Simulation summary

Q: What does SCAN give for trigonal MoCrS2Se2 (P3m1) (-1.2% equibiaxial strain in (0001))?
A: The calculated smallest direct gap is 0.767 eV.

Q: What does MACE-MPA-0 (machine-learned potential) give for NaLiSc2Hf4O12 (Pm) (remark: without LO-TO splitting)?
A: The top optical phonon is 766 cm⁻¹.

Q: What does DFT-PBE give for cubic BaTaO3 (Pm-3m)?
A: The density is 8.656 g/cm³, the mean distance to the nearest neighbour is 2.234 Å, the lattice constant a is 4.126 Å and the mean distance from the Ta site to its 6 nearest neighbours is 2.063 Å.

Task: estimate the PET-OMAD-S (machine-learned potential) result for tetragonal Ba2TiSnO6 (P4mm) (+1% equibiaxial strain in (001)).
Answer: volume 14 Å³ per atom